Computed values

r²SCAN gives Tc3Ni(20-21) in P63/mmc, no. 194 (spin polarisation off) a specific surface energy of 3.13 J/m^2.